Calculated properties

Within PBE+D3(BJ), Ga1 Sb1 Se2 Te1 (#8) is found to have a mean distance from Ga to its 6 nearest neighbours of 2.779 Å.
Ga-jadeite (NaGaSi2O6) was studied in PBE, where its mean distance from Ga to its 6 nearest neighbours equals 2.023 Å.